Formula, Space group, Case, Theory, Remark, Result
TiHf2S2Se4, "C2/m, no. 12", "nanosheet, 1-layer slab", HSE06+D3, -, average nearest-neighbour interatomic distance 2.547 angstrom; thickness d from the bottommost to the topmost atom 3.123 angstrom; lattice constant a 3.639 angstrom; unit-cell parameter b 18.90 angstrom
brannerite Ti2UO6, -, "(010) surface, 7.5 Å thick layer", DFT (PBEsol), -, average nearest-neighbour interatomic distance 1.889 angstrom; separation of the film's two opposite outermost atomic planes 5.869 angstrom; separation of the closest pair of atoms 1.783 angstrom
ScAsSe, "Pnma, no. 62", "(001) surface, 4.5 Å thick layer", HSE06 hybrid DFT, -, average nearest-neighbour interatomic distance 2.562 angstrom; separation of the film's two opposite outermost atomic planes 3.526 angstrom; separation of the closest pair of atoms 2.562 angstrom
CuAuTiHf, "P4mm, no. 99", "(110) surface, 6.9 Å thick layer", r2SCAN meta-GGA, -, average nearest-neighbour interatomic distance 2.669 angstrom; separation of the film's two opposite outermost atomic planes 4.712 angstrom; separation of the closest pair of atoms 2.609 angstrom
MoPtNi2, I4/mmm, "(100) surface, 7.5 Å film", r2SCAN meta-GGA, -, average nearest-neighbour interatomic distance 2.501 angstrom; separation of the film's two opposite outermost atomic planes 5.736 angstrom; separation of the closest pair of atoms 2.474 angstrom
SrInAlTe4, -, "(100) film, about 12 Å thick (on the ordered crystal's own axes), with S for the outermost Te", DFT (PBEsol), -, average nearest-neighbour interatomic distance 2.642 angstrom; thickness d from the bottommost to the topmost atom 10.40 angstrom; nearest-neighbour distance from a substitution site to the rest of the slab 2.263 angstrom
GaCuSTe, "Cc, no. 9", "(010) surface, 12.0 Å thick layer", HSE06 hybrid DFT, -, average nearest-neighbour interatomic distance 2.349 angstrom; separation of the film's two opposite outermost atomic planes 10.53 angstrom; separation of the closest pair of atoms 2.165 angstrom
Y4Ru2Ag, R-3m, "(0001) surface, 7.7 Å film", r2SCAN meta-GGA, -, average nearest-neighbour interatomic distance 2.977 angstrom; separation of the film's two opposite outermost atomic planes 6.064 angstrom; separation of the closest pair of atoms 2.942 angstrom
GaNi2La2, "C2/c, no. 15", "(010) surface, 8.2 Å thick layer", r2SCAN meta-GGA, -, average nearest-neighbour interatomic distance 2.554 angstrom; separation of the film's two opposite outermost atomic planes 7.039 angstrom; separation of the closest pair of atoms 2.329 angstrom
Co2YBGe, "I4mm, no. 107", "(100) surface, 7.4 Å thick layer", r2SCAN meta-GGA, -, average nearest-neighbour interatomic distance 2.149 angstrom; separation of the film's two opposite outermost atomic planes 5.840 angstrom; separation of the closest pair of atoms 1.897 angstrom
TlOsO3, "R-3, no. 148", "(11-20) surface, 10.9 Å thick layer", DFT (PBEsol), -, average nearest-neighbour interatomic distance 2.018 angstrom; separation of the film's two opposite outermost atomic planes 10.27 angstrom; separation of the closest pair of atoms 1.752 angstrom
AuF2, Cmce, "sheet, 4 layers", r²SCAN+D3(BJ), -, average nearest-neighbour interatomic distance 2.081 angstrom; thickness d from the bottommost to the topmost atom 10.21 angstrom; average interlayer spacing 2.966 angstrom
MoNbSi, "Pnma, no. 62", "(001) surface, 16.1 Å thick layer", r2SCAN meta-GGA, -, average nearest-neighbour interatomic distance 2.529 angstrom; separation of the film's two opposite outermost atomic planes 14.45 angstrom; separation of the closest pair of atoms 2.461 angstrom
Al2FeLiO6, "C2/m, no. 12", "(010) surface, 4.2 Å thick layer", HSE06 hybrid DFT, not the ground state, average nearest-neighbour interatomic distance 1.817 angstrom; separation of the film's two opposite outermost atomic planes 2.697 angstrom; separation of the closest pair of atoms 1.750 angstrom
Na2RbCs3As2, "P3m1, no. 156", "(11-20) surface, 13.5 Å thick layer", r2SCAN meta-GGA, -, average nearest-neighbour interatomic distance 3.256 angstrom; separation of the film's two opposite outermost atomic planes 12.21 angstrom; separation of the closest pair of atoms 2.851 angstrom
UIr3, Pm-3m, "(111) surface, 11.6 Å film", r2SCAN meta-GGA, -, average nearest-neighbour interatomic distance 2.770 angstrom; separation of the film's two opposite outermost atomic planes 9.533 angstrom; separation of the closest pair of atoms 2.702 angstrom
Y5AsSb4, "I4/mmm, no. 139", "(100) surface, 8.6 Å thick layer", r2SCAN meta-GGA, -, average nearest-neighbour interatomic distance 2.965 angstrom; separation of the film's two opposite outermost atomic planes 7.080 angstrom; separation of the closest pair of atoms 2.812 angstrom
InCuAgPd2, "R3m, no. 160", "(11-20) surface, 8.7 Å thick layer", r2SCAN meta-GGA, "doubtful: the cells may differ in a second way, such as a distortion that only some of them made, so their differences needn't come from the stated change", average nearest-neighbour interatomic distance 2.584 angstrom; separation of the film's two opposite outermost atomic planes 9.098 angstrom
BaTiF6 (barium fluorotitanate), -, "(11-20)-oriented film, ~7 Å thick, outermost F replaced by Br", DFT (PBEsol), -, average nearest-neighbour interatomic distance 2.122 angstrom; thickness d from the bottommost to the topmost atom 7.910 angstrom; nearest-neighbour distance from a substitution site to the rest of the slab 2.440 angstrom
GaAuHf4N2, "P-6m2, no. 187", "(11-20) surface, 8.0 Å thick layer", r2SCAN meta-GGA, -, average nearest-neighbour interatomic distance 2.301 angstrom; separation of the film's two opposite outermost atomic planes 6.882 angstrom; separation of the closest pair of atoms 2.078 angstrom
TaGeTe4, "Cmc21, no. 36", "nanosheet, 2-layer-thick film", r²SCAN+D3(BJ), -, average nearest-neighbour interatomic distance 2.755 angstrom; thickness d from the bottommost to the topmost atom 15.35 angstrom; average interlayer spacing 8.129 angstrom
HgCdSSe, "P3m1, no. 156", "(11-20) surface, 6.3 Å thick layer", DFT (PBEsol), -, average nearest-neighbour interatomic distance 2.503 angstrom; separation of the film's two opposite outermost atomic planes 4.703 angstrom; separation of the closest pair of atoms 2.439 angstrom
SrCaAuN, Cmcm, "(001) surface, 9.8 Å film", r2SCAN meta-GGA, -, average nearest-neighbour interatomic distance 2.584 angstrom; separation of the film's two opposite outermost atomic planes 7.465 angstrom; separation of the closest pair of atoms 2.397 angstrom
Ni5Si, "P-62m, no. 189", "(10-10) surface, 11.0 Å thick layer", r2SCAN meta-GGA, -, average nearest-neighbour interatomic distance 2.389 angstrom; separation of the film's two opposite outermost atomic planes 9.642 angstrom; separation of the closest pair of atoms 2.348 angstrom
BiCuSr, "P-6m2, no. 187", "(11-20) surface, 13.6 Å thick layer", r2SCAN meta-GGA, -, average nearest-neighbour interatomic distance 2.838 angstrom; separation of the film's two opposite outermost atomic planes 11.77 angstrom; separation of the closest pair of atoms 2.534 angstrom
BeP2, C2/c, "(001) surface, 7.5 Å film", r2SCAN meta-GGA, -, average nearest-neighbour interatomic distance 2.137 angstrom; separation of the film's two opposite outermost atomic planes 6.320 angstrom; separation of the closest pair of atoms 2.050 angstrom
YRh3P, I4mm, "(100) surface, 7.9 Å film", r2SCAN meta-GGA, -, average nearest-neighbour interatomic distance 2.356 angstrom; separation of the film's two opposite outermost atomic planes 6.006 angstrom; separation of the closest pair of atoms 2.189 angstrom
In2Pd4ZrHf, "P-6m2, no. 187", "(11-20) surface, 4.5 Å thick layer", r2SCAN meta-GGA, -, average nearest-neighbour interatomic distance 2.688 angstrom; separation of the film's two opposite outermost atomic planes 2.830 angstrom; separation of the closest pair of atoms 2.636 angstrom
Ga3Co2Mn, "P4/mmm, no. 123", "(110) surface, 3.9 Å thick layer", DFT (PBEsol), -, average nearest-neighbour interatomic distance 2.475 angstrom; separation of the film's two opposite outermost atomic planes 2.461 angstrom; separation of the closest pair of atoms 2.425 angstrom
2H-barium nickel trioxide, -, "(11-20) surface, 11.2 Å thick layer", HSE06 hybrid DFT, -, average nearest-neighbour interatomic distance 2.009 angstrom; separation of the film's two opposite outermost atomic planes 10.58 angstrom; separation of the closest pair of atoms 1.808 angstrom
Cu3Zr, "P63/mmc, no. 194", "(10-10) surface, 9.7 Å thick layer", r2SCAN meta-GGA, -, average nearest-neighbour interatomic distance 2.512 angstrom; separation of the film's two opposite outermost atomic planes 7.540 angstrom; separation of the closest pair of atoms 2.377 angstrom
InGeI3, Cmcm, "(110) surface, 8.3 Å film", HSE06 hybrid DFT, -, average nearest-neighbour interatomic distance 2.898 angstrom; separation of the film's two opposite outermost atomic planes 7.182 angstrom; separation of the closest pair of atoms 2.718 angstrom